Computed values

| Compound | Symmetry | Case | Method | Remark | Result |
|---|---|---|---|---|---|
| I2InNbP2 | #10 | at 4.5 GPa | PBE+D3(BJ) | - | distance from Nb to its farthest first-shell neighbor 2.426 Å; change in cell volume -9.433 % |
| NbO4V | #65 | -0.5% (100) biaxial strain | GGA-PBE | - | distance from Nb to its farthest first-shell neighbor 2.009 Å; ε⊥ (normal to the (100) plane) 0.171 % |
| NbO5V | #8 | - | GGA-PBEsol | doubtful | distance from Nb to its farthest first-shell neighbor 2.197 Å |
| ordered Ta0.25Nb0.75C | #47 | uniaxially strained by -1.5% along [001] | r²SCAN | - | distance from Nb to its farthest first-shell neighbor 2.245 Å; mean lateral strain ε_lat 0.384 % |
| TiTaNbRu3 | Pmm2 | at 4 GPa | GGA-PBEsol | - | distance from Nb to its farthest first-shell neighbor 3.252 Å; change in cell volume -1.533 % |
| Nb3MoRu5Co3 | Pmm2 | -1% uniaxial strain along [001] | GGA-PBE | - | distance from Nb to its farthest first-shell neighbor 2.911 Å; mean lateral strain ε_lat 0.378 % |
| C3N5Nb8 | #47 | +0.5% (001) biaxial strain | GGA-PBE | - | distance from Nb to its farthest first-shell neighbor 2.279 Å; ε⊥ (normal to the (001) plane) -0.558 % |
| ordered Ta0.25Nb0.75Se2 | #10 | uniaxially strained by +0.75% along [100] | GGA-PBEsol | - | distance from Nb to its farthest first-shell neighbor 2.607 Å |